Calculated properties

Task: estimate the DFT (r2SCAN) result for Cu1 Na1 S4 Si1 Zn1 in I-4.
Answer: calculated band gap 2.10 eV

Task: estimate the hybrid DFT (HSE06) result for As1 Cs1 Te2 Y2 in P-3m1.
Answer: calculated band gap 0.84 eV

Q: What does hybrid DFT (HSE06) give for O6 Sb1 Y3 in C2/c?
A: The calculated band gap is 3.48 eV.

Q: What does hybrid DFT (HSE06) give for ordered Mg0.25Cd0.75O in Cmmm?
A: The calculated band gap is 1.33 eV.

Q: What does an optimally tuned hybrid give for Al2Si2O7 in C2/c?
A: The calculated band gap is 9.28 eV.

Q: What does hybrid DFT (HSE06) give for F7 Ga1 Pb1 in P2_1?
A: The calculated band gap is 3.53 eV.

Task: estimate the DFT (r2SCAN) result for tetragonal Zr2Fe.
Answer: calculated band gap 0.00 eV
As measured, it has a band gap of 0 eV (C16, a metal, no gap).

Q: What does hybrid DFT (HSE06) give for Au3 Er3 Sb4 in I-43d (remark: 4f levels left out)?
A: The calculated band gap is 0.97 eV.

Task: estimate the hybrid DFT (HSE06) result for Ge1 Mg1 O8 V2 in C2/m.
Answer: calculated band gap 3.55 eV

Q: What does hybrid DFT (HSE06) give for Ge2 K1 Li1 O5 in P2_1/c?
A: The calculated band gap is 5.13 eV.

Q: What does hybrid DFT (HSE06) give for Ac3 Ge1 K1 Te3 in R3m?
A: The calculated band gap is 0.52 eV.

Q: What does DFT (r2SCAN) give for Au5 Li1 in P6/mmm?
A: The calculated band gap is 0.00 eV.

Q: What does DFT (r2SCAN) give for Ni2 Pb1 V1 in Pmm2?
A: The calculated band gap is 0.00 eV.

Q: What does hybrid DFT (HSE06) give for ordered PbZr0.625Ti0.375O3 in Pm?
A: The calculated band gap is 3.61 eV.

Q: What does r2SCANh give for Au2 Cd2 O7 in Fd-3m?
A: The calculated band gap is 1.13 eV.

Q: What does DD-RSH-CAM give for B2 Be1 N2 O1 in Cmc2_1?
A: The calculated band gap is 8.88 eV.

Task: estimate the DFT (r2SCAN) result for CaRuAl2 in Cmcm.
Answer: calculated band gap 0.00 eV

Q: What does hybrid DFT (HSE06) give for Mg6 O8 Sn1 in P4_332?
A: The calculated band gap is 5.48 eV.

Task: estimate the r2SCAN+rVV10 result for Br12 Ge3 Sc2 in P-3.
Answer: calculated band gap 2.23 eV

Q: What does hybrid DFT (HSE06) give for ordered CuGaTe0.5Se1.5 in C2?
A: The calculated band gap is 1.30 eV.

Q: What does HSE06+D3 give for As2 Cs4 Mg3 S2 in P2?
A: The calculated band gap is 1.86 eV.

Task: estimate the DD-RSH-CAM result for h-MgO in P63/mmc.
Answer: calculated band gap 7.25 eV
In the lab, MgO (phase not stated) shows a band gap of 7.8 eV (bulk value, approximate).

Task: estimate the hybrid DFT (HSE06) result for Al13 Ga8 Li8 Mg2 N31 Si1 Sr8 in P1.
Answer: calculated band gap 3.29 eV

Q: What does r2SCANh give for Bi12 In19 Ir1 O48 in R-3?
A: The calculated band gap is 2.44 eV.